Simulation summary

Within DFT-LDA, a neutral vacancy on the aluminum sublattice (V$_{Al}$) (site 1 of 5) in CuAl$_{7}$ in No. 10 (32-atom supercell, Cu-rich conditions) (remark: doubtful: it includes the strain energy of another functional's geometry) is found to have an E$_{f}$ of 0.68 eV.
Bi substituting for Si in YCo4Si in P-6m2 (16.7% Bi) was studied in DFT (PBE), where its cell parameter a equals 5.095 Å, its lattice parameter c equals 3.767 Å, its average bond length at the dopant site (6 nearest neighbors) equals 2.569 Å and its per-atom volume change ΔV/V$_{0}$ equals 2.961 %.
Within SevenNet-0+D3(BJ) (machine-learned potential), BaSrCa$_{2}$F$_{8}$ in No. 10 is found to have a heat of formation of -3.93 eV atom⁻¹.
The (110) surface of AgSe in F-43m (10.5 Å film) was studied in r²SCAN+D3(BJ), where its E$_{surf}$ equals 0.46 J m-2.
Within DFT (PBE), the InGa$_{2}$AsSb$_{2}$(11$\bar{2}$0) surface in No. 156 (6.6 Å slab) is found to have an electron affinity of 4.43 eV.
Within AM05, a film, in (11$\bar{2}$0) orientation, of NiAs (≈7 Å thick, Ni → Fe substitution at the outermost Ni sites) is found to have a WF of 4.73 eV.
Within MACE-MPA-0+D3(BJ) (machine-learned potential), La$_{2}$SO$_{6}$ in No. 15 is found to have a heat of formation of -3.03 eV atom⁻¹.
Ge$_{4}$S$_{2}$TeSe in No. 6 was studied in r²SCAN+rVV10, where its heat of formation equals -0.20 eV atom⁻¹.